| Formula | Symmetry | System | Functional | Remark | Result | lab value |
|---|---|---|---|---|---|---|
| silicon carbide | Imm2, orthorhombic | under biaxial strain of -1.5% in the (001) plane | r2SCAN | - | lowest ω_opt(Γ) (< 0 if imaginary) 320.5 cm⁻¹; mean phonon thermal conductivity κph at a temperature of 300 K 292.8 W m⁻¹ K⁻¹; isotropic average of the lattice thermal conductivity tensor at 300 K in the absence of isotopic disorder 318.0 W m⁻¹ K⁻¹ | unstrained SiC (6H, P63mc): thermal conductivity 4.9 W/(cm K), or 490 W/(m K) (300 K) |
| Na2CdF6 | Fm-3m, cubic | - | PBEsol | - | lowest ω_opt(Γ) (< 0 if imaginary) -111.0 cm⁻¹ | - |
| SrCaPd2Zn | Imm2, orthorhombic | - | PBEsol | - | lowest ω_opt(Γ) (< 0 if imaginary) 89.07 cm⁻¹ | - |
| Rb2FeBr4 | I4/mmm, tetragonal | - | r2SCAN | not the ground state | lowest ω_opt(Γ) (< 0 if imaginary) 44.95 cm⁻¹ | - |
| CsLiAuBi | Ama2 | - | PBEsol | - | lowest ω_opt(Γ) (< 0 if imaginary) 16.48 cm⁻¹ | - |
| α′-Ag3In | Pm-3m, cubic | - | PET-MAD-S 1.6 (machine-learned potential) | - | lowest ω_opt(Γ) (< 0 if imaginary) 92.58 cm⁻¹ | - |
| Ga4B2As3Sb3 | P3m1, trigonal | under biaxial strain of +1.5% in the (0001) plane | r2SCAN | - | lowest ω_opt(Γ) (< 0 if imaginary) 35.68 cm⁻¹ | - |
| Sc4BiSb3Se4 | I4mm, tetragonal | - | PET-OMat-S (machine-learned potential) | - | lowest ω_opt(Γ) (< 0 if imaginary) 38.66 cm⁻¹ | - |
| cesium hydrosulfide | P21/m, monoclinic | +1% (010) biaxial strain, out-of-plane dimension fixed | r2SCAN | - | lowest ω_opt(Γ) (< 0 if imaginary) 23.09 cm⁻¹; relative permittivity εr (electronic contribution, averaged over directions) 2.658; direction-averaged n(0) 1.630 | - |
| YbMg2Sb2 | P-3m1, trigonal | - | r2SCAN | - | lowest ω_opt(Γ) (< 0 if imaginary) 83.73 cm⁻¹ | - |
| MgZnSi | P-62m, hexagonal | - | HSE06 | - | lowest ω_opt(Γ) (< 0 if imaginary) 96.55 cm⁻¹ | - |
| Mo2STe3 | P-3m1 | -1% biaxial strain in the (0001) plane | r²SCAN+rVV10 | - | lowest ω_opt(Γ) (< 0 if imaginary) 15.79 cm⁻¹ | - |
| Pt2AsTe | P-6m2, hexagonal | - | PBEsol | - | lowest ω_opt(Γ) (< 0 if imaginary) 43.07 cm⁻¹ | - |
| ceria (CeO2) | Fm-3m | +1.5% uniaxial strain along [001] | PBEsol | - | lowest ω_opt(Γ) (< 0 if imaginary) 272.9 cm⁻¹ | - |
| BeTe | P-3m1 | - | GFN1-xTB (tight binding) | doubtful: it relaxed to a cell whose proportions differ from the given one's by over 8% | lowest ω_opt(Γ) (< 0 if imaginary) 79.57 cm⁻¹ | - |
| TaTiRu3Co3 | P4mm | - | PBEsol | - | lowest ω_opt(Γ) (< 0 if imaginary) 119.5 cm⁻¹; ab-plane electron-phonon resistivity at 300 K 29.74 uOhm cm; 300 K lattice-scattering resistivity along c 47.64 uOhm cm; total EPC strength λ 0.581; conduction-electron mean free path at 300 K 3.152 nm | - |
| AcInSe2 | P21/m, monoclinic | - | PBEsol | - | lowest ω_opt(Γ) (< 0 if imaginary) 47.82 cm⁻¹; relative permittivity εr (electronic contribution, averaged over directions) 11.73; direction-averaged n(0) 3.424 | - |
| PbB2SnO6 | R-3 | +3% uniaxial strain along [0001], other dimensions held | PBEsol | - | lowest ω_opt(Γ) (< 0 if imaginary) 76.42 cm⁻¹; relative permittivity εr (electronic contribution, averaged over directions) 4.031; direction-averaged n(0) 2.008; optical birefringence (extraordinary minus ordinary) -0.089 | - |
| Sr3VPO8 | R3m, rhombohedral | at p = 2.5 GPa | HSE06 | - | lowest ω_opt(Γ) (< 0 if imaginary) -65.02 cm⁻¹ | - |
| Nb10SnPb | C2/m, monoclinic | - | r2SCAN | - | lowest ω_opt(Γ) (< 0 if imaginary) 65.41 cm⁻¹ | - |
| CdSiBi2 | I-42d, tetragonal | -2% uniaxial deformation along [100] | LDA | - | lowest ω_opt(Γ) (< 0 if imaginary) 17.34 cm⁻¹ | - |
| Ta2CO | P3m1, trigonal | - | LDA | - | lowest ω_opt(Γ) (< 0 if imaginary) 97.69 cm⁻¹ | - |
| TaCo2Sb2 | P-3m1, trigonal | - | r2SCAN | - | lowest ω_opt(Γ) (< 0 if imaginary) 99.68 cm⁻¹ | - |
| gallium(III) telluride | Imm2, orthorhombic | - | PBEsol | - | lowest ω_opt(Γ) (< 0 if imaginary) 22.72 cm⁻¹ | - |
| 2H-WTe2 | P63/mmc | +2% uniaxial strain along [0001] | r²SCAN+rVV10 | - | lowest ω_opt(Γ) (< 0 if imaginary) 18.39 cm⁻¹; mean phonon thermal conductivity κph at a temperature of 300 K 17.12 W m⁻¹ K⁻¹; lattice thermal conductivity perpendicular to the c axis at 300 K 25.05 W m⁻¹ K⁻¹; c-axis component of the lattice thermal conductivity tensor at 300 K 1.267 W m⁻¹ K⁻¹; isotropic average of the lattice thermal conductivity tensor at 300 K in the absence of isotopic disorder 17.64 W m⁻¹ K⁻¹ | - |
| HfGa2Al3 | P-4m2, tetragonal | - | HSE06 | - | lowest ω_opt(Γ) (< 0 if imaginary) 89.57 cm⁻¹ | - |
| BaZrAsPO8 | Cm, monoclinic | under biaxial strain of -2.4% in the (001) plane | PBEsol | - | lowest ω_opt(Γ) (< 0 if imaginary) -59.77 cm⁻¹; relative permittivity εr (electronic contribution, averaged over directions) 3.271; direction-averaged n(0) 1.808 | - |
| Mg2SeTe | P4/mmm, tetragonal | - | MACE-MPA-0 (machine-learned potential) | - | lowest ω_opt(Γ) (< 0 if imaginary) -31.58 cm⁻¹ | - |
| potassium hexafluorotantalate | Fm-3m, cubic | - | LDA | - | lowest ω_opt(Γ) (< 0 if imaginary) -28.64 cm⁻¹ | - |
| YPdAs | P63mc | - | PET-OMAD-S (machine-learned potential) | - | lowest ω_opt(Γ) (< 0 if imaginary) 71.89 cm⁻¹ | - |
| CaMg5As4 | P-3m1 | -4.5% biaxial strain in the (10-10) plane | PBEsol | - | lowest ω_opt(Γ) (< 0 if imaginary) 72.87 cm⁻¹ | - |
| Ca3GaO | Pm-3m, cubic | +1.6% (001) biaxial strain, out-of-plane dimension fixed | LDA | doubtful | lowest ω_opt(Γ) (< 0 if imaginary) 101.7 cm⁻¹ | - |